Simulation summary

Within MACE-MPA-0 (machine-learned potential), O12 Rh1 Ru1 Sr8 (R-3, No. 148) is found to have a G_VRH of 44.83 GPa, a Hill Young's modulus EH of 115.8 GPa, a single-crystal elastic constant C11 of 144.8 GPa, a single-crystal elastic constant C12 of 65.83 GPa, a single-crystal elastic constant C13 of 57.07 GPa and a single-crystal elastic constant C33 of 189.7 GPa. FeNiPt2 (P-1) was studied in EAM (force field), where its G_VRH equals 52.88 GPa, its Hill Young's modulus EH equals 146.4 GPa, its polycrystalline Poisson's ratio ν (Hill average) equals 0.384, its longitudinal acoustic velocity (polycrystalline average) equals 4.122 km/s, its transverse wave speed cT in a polycrystalline solid equals 1.787 km/s and its Debye temperature derived from elastic moduli equals 257.9 K. Within PET-OMat-S (machine-learned potential), Mg3Pt2Cd2 (R-3m) (on the lattice of Mg3Pt2In2) is found to have a G_VRH of 14.37 GPa, a Hill Young's modulus EH of 40.62 GPa, a single-crystal elastic constant C11 of 123.7 GPa, a single-crystal elastic constant C12 of 101.6 GPa, a single-crystal elastic constant C13 of 49.52 GPa and a single-crystal elastic constant C33 of 91.00 GPa. Within MACE-MPA-0 (machine-learned potential), Cu3 Ti1 (Pm-3m, No. 221) (same cell size and shape as TiPd3) is found to have a G_VRH of 20.49 GPa, a Hill Young's modulus EH of 55.19 GPa, a single-crystal elastic constant C11 of 73.59 GPa, a single-crystal elastic constant C12 of 53.39 GPa, a single-crystal elastic constant C44 of 32.77 GPa and a polycrystalline Poisson's ratio ν (Hill average) of 0.347. PbMoSe4 (P-1) was studied in PET-OMat-S (machine-learned potential) (remark: doubtful: it relaxed to a cell whose proportions differ from the given one's by over 8%), where its G_VRH equals 8.59 GPa, its Hill Young's modulus EH equals 22.70 GPa, its polycrystalline Poisson's ratio ν (Hill average) equals 0.321, its longitudinal acoustic velocity (polycrystalline average) equals 2.273 km/s, its transverse wave speed cT in a polycrystalline solid equals 1.168 km/s and its Debye temperature derived from elastic moduli equals 129.5 K. Ag2 Mg1 Si1 Te4 (I-4, No. 82) was studied in PET-OMat-S (machine-learned potential), where its G_VRH equals 14.47 GPa, its Hill Young's modulus EH equals 38.59 GPa, its single-crystal elastic constant C11 equals 51.41 GPa, its single-crystal elastic constant C12 equals 32.04 GPa, its single-crystal elastic constant C13 equals 32.55 GPa and its single-crystal elastic constant C33 equals 50.47 GPa. Within MACE-MPA-0 (machine-learned potential), Co4 Ir3 Ru1 (Pmmm, No. 47) is found to have a G_VRH of 160.5 GPa, a Hill Young's modulus EH of 404.1 GPa, a polycrystalline Poisson's ratio ν (Hill average) of 0.259, a longitudinal acoustic velocity (polycrystalline average) of 5.755 km/s, a transverse wave speed cT in a polycrystalline solid of 3.282 km/s and a Debye temperature derived from elastic moduli of 465.2 K. Within GFN1-xTB (tight binding), Ga5 In1 N6 (Pmm2, No. 25) is found to have a G_VRH of 48.58 GPa, a Hill Young's modulus EH of 124.6 GPa, a polycrystalline Poisson's ratio ν (Hill average) of 0.282, a Vickers hardness HV from an empirical formula of 7.335 GPa, a longitudinal acoustic velocity (polycrystalline average) of 5.343 km/s and a transverse wave speed cT in a polycrystalline solid of 2.943 km/s. Co6 Ni1 Pd5 (Immm, No. 71) was studied in EAM (force field) (remark: doubtful: it relaxed to a cell whose proportions differ from the given one's by over 8%), where its G_VRH equals 58.68 GPa, its Hill Young's modulus EH equals 158.8 GPa, its polycrystalline Poisson's ratio ν (Hill average) equals 0.353, its longitudinal acoustic velocity (polycrystalline average) equals 5.051 km/s, its transverse wave speed cT in a polycrystalline solid equals 2.404 km/s and its Debye temperature derived from elastic moduli equals 343.6 K. CdI2-type NiO2 was studied in r²SCAN+D3(BJ), where its G_VRH equals 51.43 GPa, its Hill Young's modulus EH equals 127.7 GPa, its single-crystal elastic constant C11 equals 387.6 GPa, its single-crystal elastic constant C12 equals 91.08 GPa and its single-crystal elastic constant C13 equals 21.05 GPa. Within GGA-PBEsol, Ag1 C2 Rb1 (P42/mmc, No. 131) (same cell size and shape as CsAgC2) is found to have a G_VRH of 11.09 GPa, a Hill Young's modulus EH of 28.35 GPa, a single-crystal elastic constant C11 of 139.8 GPa, a single-crystal elastic constant C12 of 1.42 GPa and a single-crystal elastic constant C13 of 2.08 GPa. Ta3Mn5Co3Zn (P3m1) was studied in SevenNet-l3i5 (machine-learned potential), where its G_VRH equals 64.61 GPa, its Hill Young's modulus EH equals 177.0 GPa, its single-crystal elastic constant C11 equals 332.6 GPa, its single-crystal elastic constant C12 equals 188.4 GPa, its single-crystal elastic constant C13 equals 171.8 GPa and its single-crystal elastic constant C33 equals 313.7 GPa. Al7 Cd1 Ir2 Sr2 (P2/m, No. 10) was studied in PET-MAD-S 1.6 (machine-learned potential), where its G_VRH equals 44.21 GPa, its Hill Young's modulus EH equals 108.9 GPa, its polycrystalline Poisson's ratio ν (Hill average) equals 0.231, its longitudinal acoustic velocity (polycrystalline average) equals 4.676 km/s, its transverse wave speed cT in a polycrystalline solid equals 2.766 km/s and its Debye temperature derived from elastic moduli equals 332.7 K. Within r²SCAN, Cd1 Hg3 Te4 (I-42m, No. 121) is found to have a G_VRH of 13.67 GPa, a Hill Young's modulus EH of 36.81 GPa, a single-crystal elastic constant C11 of 50.42 GPa, a single-crystal elastic constant C12 of 34.78 GPa, a single-crystal elastic constant C13 of 34.82 GPa and a single-crystal elastic constant C33 of 50.45 GPa. Co2Pd3Ni2 (R3m) was studied in EAM (force field), where its G_VRH equals 58.56 GPa, its Hill Young's modulus EH equals 157.5 GPa, its single-crystal elastic constant C11 equals 261.6 GPa, its single-crystal elastic constant C12 equals 128.7 GPa, its single-crystal elastic constant C13 equals 114.1 GPa and its single-crystal elastic constant C33 equals 287.8 GPa. Within PET-OMat-S (machine-learned potential), HfTi3MoC5 (R3m) is found to have a G_VRH of 176.6 GPa, a Hill Young's modulus EH of 433.0 GPa, a single-crystal elastic constant C11 of 496.2 GPa, a single-crystal elastic constant C12 of 141.4 GPa, a single-crystal elastic constant C13 of 156.4 GPa and a single-crystal elastic constant C33 of 470.9 GPa.